NbSi₄Ti₂Zr (Pmm2); BLYP; DOS within ~0.2 eV of EF 0.591 states/eV per atom
SnGeS2, sheet, +1.5% uniaxial strain in its plane, at right angles to a shortest lattice vector, other dimensions held; PBE; conduction band minimum below the vacuum level 3.86 eV
BaSnO3 (I4/m); r2SCAN; calculated direct band gap 2.171 eV; vs observed: BaSnO3 (cubic perovskite, Pm-3m): smallest direct gap 3.5 eV (approximate)
wurtzite BeSe; PBE+D3; formation energy from the elements -0.71 eV/atom
MoS₄Sn (Cmmm); PBE; DOS within ~0.2 eV of EF 0.569 states/eV per atom
AsAuCa (P6₃/mmc), +2% biaxial strain parallel to (101̄0), zero out-of-plane strain; PET-OMat-S (machine-learned potential); strain energy per atom 7.227 meV/atom; half-trace of the in-plane stress tensor (compression negative) 2.368 GPa
CaBi2SnO6 (R-3), -1.5% biaxial strain in the (0001) plane; MACE-MPA-0+D3(BJ) (machine-learned potential); strain energy per atom 4.848 meV/atom; half-trace of the in-plane stress tensor (compression negative) -3.493 GPa
GeSi₂ (P3m1), -2% axial strain in the [0001] direction; Tersoff (force field); volume per atom 20.6 Å3/atom